With PBEsol, we obtain for interstitial S (S_i) diffusion in beta-silicon nitride (path: the lowest for long-range travel along one line, charge -2) (remark: a rival form or path lies close; not checked against measurements) a lowest principal value of the elastic dipole difference, saddle point minus orientation-averaged ground state (positive = expansive) of -2.5 eV, an intermediate principal value of the saddle-point elastic dipole tensor relative to the orientation-averaged ground state (positive = expansive) of -0.6 eV and a highest principal value of the activation elastic dipole tensor (saddle point minus orientation-averaged ground state, positive for expansion) of 2.5 eV.
With optB88-vdW//rev-vdW-DF2, we obtain for decomposition of surface-bound Mo(CH3C(O)CC(CH3)O) to adsorbed Mo and adsorbed CH3C(O)CC(CH3)O on molybdenum (110) (remark: this method puts whole depositions too far uphill) a ΔE_rxn (species adsorbed separately) of -0.30 eV.
With ωB97M-V//r²SCAN+rVV10, we obtain for the reaction Cl* + H* → HCl(g) (recombinative desorption) at neighbouring atoms of two dimers in one row (Si-Cl and Si-H) on otherwise H-covered Si(001) with a (2×1) reconstruction (2.36 nm² surface cell) (remark: not checked against measurements) a reaction energy to the separated products of 3.51 eV.
Calculations on an O atom (neighbours Ga at 1.87 Å (which has 4 O), Zn at 2.09 Å (3 O), In at 2.09 Å (6 O); 3.26 Å from the defect) at an O vacancy (charge 0; the missing O was bonded to 2 Ga and 1 Zn; nearest metals Ga at 2.3 Å, Zn at 2.7 Å, Ga at 3.1 Å, Ga at 3.2 Å and Zn at 3.5 Å) in InGaZnO4 in the amorphous phase with r²SCAN (remark: not checked against measurements; a learned potential made the glass; includes a lasting rearrangement of the glass; with the core hole its sign may differ) yield a ΔEB(O 1s, initial state) with respect to the pristine-film O average of 0.05 eV and an initial-state ΔBE(O 1s) vs. the same atom without the defect of -0.74 eV.